Computed values

Q: What does r2SCAN give for copper gallium diselenide (P3m1)?
A: The stiffness matrix element C11 is 98.0 GPa, the stiffness matrix element C12 is 54.2 GPa, the stiffness matrix element C13 is 35.3 GPa, the stiffness matrix element C33 is 131 GPa, the stiffness matrix element C44 is 21.0 GPa and the stiffness matrix element C14 is -1.9 GPa.

Q: What does r2SCAN+rVV10 give for lead sesquioxide (Cmcm)?
A: The stiffness matrix element C44 is 48.9 GPa, the stiffness matrix element C55 is 39.3 GPa and the stiffness matrix element C66 is 14.6 GPa.

Task: estimate the r2SCAN result for O₅SrTi₂ (Cmcm).
Answer: stiffness matrix element C11 303 GPa, stiffness matrix element C12 162 GPa, stiffness matrix element C13 156 GPa, stiffness matrix element C22 142 GPa, stiffness matrix element C23 102 GPa and stiffness matrix element C33 242 GPa

Q: What does r2SCAN give for La3AgAl (C2/m)?
A: The stiffness matrix element C44 is 19.5 GPa, the stiffness matrix element C55 is 16.0 GPa, the stiffness matrix element C66 is 21.5 GPa, the stiffness matrix element C15 is -6.5 GPa, the stiffness matrix element C25 is 2.4 GPa and the stiffness matrix element C35 is -3.1 GPa.